Calculated properties

compound, symmetry, theory, result
intermetallic La₂Zn₃Ga₄Al, P4̄m2, r²SCAN, gallium 4s occupation number per atom 1.2; Ga 4s-band center vs. E_F (occupied states) -6.62 eV; gallium 4p occupation number per atom 2.6; Ga 4p-band center vs. E_F (occupied states) -2.87 eV; aluminum 3p occupation number per atom 2.2; Al 3p-band center vs. E_F (occupied states) -3.79 eV
Sr3V2O6, P-1, r2SCAN+U, conduction-band density-of-states effective mass 11 m₀; effective density of states in the conduction band at 300 K 8.7e+20 cm⁻³; energy separation to the next conduction band of the same spin 0.00 eV; effective hole mass 6.7 m₀; valence band DOS mass 6.4 m₀; N_v at 300 K 4e+20 cm⁻³